Simulation summary

[r2SCAN] monoclinic InGa3N3Sb (Cm): shortest distance from In to its first shell of neighbours = 2.160 Å, longest distance from In to its first shell of neighbours = 2.486 Å
[r2SCAN] wolframite-type InNbO4: shortest distance from In to its first shell of neighbours = 2.120 Å, longest distance from In to its first shell of neighbours = 2.247 Å
[r²SCAN+rVV10] monoclinic InAl3STe5 (Cm): shortest distance from In to its first shell of neighbours = 2.737 Å, longest distance from In to its first shell of neighbours = 2.848 Å